* the reaction CH3CH2OH* → CH2CH2OH* + H* on Rh(111) precovered with 2.5 Me-amd per nm², 1.57 nm² cell, Me-amd: N,N'-dimethylacetamidinate: optB88-vdW//rev-vdW-DF2 (remark: not checked against measurements) reaction energy for separately adsorbed reactants and products 0.30 eV
* the reaction HCOOH* → HCOO* + H* on Ru(0001) precovered with 2.0 CH2CHCHCH2 per nm², 1.02 nm² cell: RPBE//rev-vdW-DF2 (remark: not checked against measurements) reaction energy for separately adsorbed reactants and products -0.88 eV